Calculated properties

At the HSE level, Ba₂SrFe₂SnO₉ (space group P3̄m1) (remark: doubtful: the cell and its end members may not have kept one structure) shows an energy of mixing from Sr3Fe2SnO9 and Ba3Fe2SnO9 in the P-3m1 structure of 1.695 meV/atom.